First-principles data

LaYBi2 (space group R-3m), Ge substituting for Bi, 1 in 14 by r2SCAN+SOC -> D(E) averaged from about 0.4 eV below to about 0.4 eV above EF 0.206 states/eV per atom
SrSeO3(100) slab (space group P2_1/m, no. 11), t_film = 12.6 Å by DFT (PBEsol) -> ionization potential 5.25 eV
Y2Ir4RhB4 (space group Fmmm, no. 69), neutral iridium vacancy (site 2 of 2), supercell of 33 atoms by hybrid DFT (HSE06) -> D(E) averaged from about 0.4 eV below to about 0.4 eV above EF 0.181 states/eV per atom
CrCo5(010) slab (space group Amm2, no. 38), t_film = 3.7 Å by DFT (PBEsol) (remark: doubtful) -> calculated band gap 0.00 eV
Tb2Fe2CSi2(010) slab (space group C2/m, no. 12), t_film = 3.9 Å by DFT (PBEsol) -> magnetization M 1.63 μB per atom
CaBiO2I (space group Cmcm), (110) surface, 5.2 Å film by r2SCAN+rVV10 -> ionization potential 5.42 eV
KHS (space group R3m, no. 160), rubidium substituting for potassium, 1-in-12 replacement by DFT (PBEsol) -> lattice parameter along the a axis 4.939 Å, cell length c 9.628 Å, average distance from the impurity site to the 3 nearest atoms 2.950 Å, change in cell volume per atom 1.213 %
NaLiY2F8 (space group Cmcm) by MS0 (remark: doubtful: it includes the strain energy of another functional's geometry) -> ΔEf -3.82 eV atom⁻¹
VMoTaO6(100) slab (space group P-42_1m, no. 113), t_film = 7.1 Å by DFT (PBEsol) -> D(E) averaged from about 0.2 eV below to about 0.2 eV above EF 0.295 states/eV per atom, spin polarisation in the vicinity of the Fermi level 9.36 %
ScOF (space group Fddd), neutral O vacancy, 48-atom cell, from the pure elements by DFT (PBEsol) -> defect formation enthalpy ΔHf 6.63 eV
ordered Mg0.5Cd0.5S0.5Se0.5 (space group Cm, no. 8) by DD-r2SCANH -> calculated width of the largest electronic gap close to EF 3.344 eV, calculated energy of the lowest unoccupied state relative to the highest occupied state 3.344 eV
MgPtAl (space group Pnma, no. 62), neutral magnesium vacancy, supercell of 24 atoms by DFT (r2SCAN) -> D(E) averaged from about 0.4 eV below to about 0.4 eV above EF 0.346 states/eV per atom
Fe3Si (space group P4/mmm, no. 123), neutral iron vacancy (next to 4 Fe and 4 Si), supercell of 32 atoms by DFT (PBEsol) -> average displacement of first-nearest-neighbor atoms away from the defect site -0.076 Å, maximum host-atom displacement 0.098 Å
Sc4BBr3Cl2 (space group P-1, no. 2), iodine substituting for bromine (site 1 of 2), 1-in-9 replacement by DFT (LDA) (remark: doubtful: it includes the strain energy of another functional's geometry) -> energy of substitution 0.86 eV
VWCr2 (space group P4/mmm), Nb substituting for W, 1 in 8 by hybrid DFT (HSE06) -> D(E) averaged from about 0.4 eV below to about 0.4 eV above EF 0.510 states/eV per atom
UCo2Si2 (space group Fmmm), neutral Co-on-Si antisite, 30-atom cell, from the pure elements by DFT (PBEsol) -> defect formation enthalpy ΔHf 1.30 eV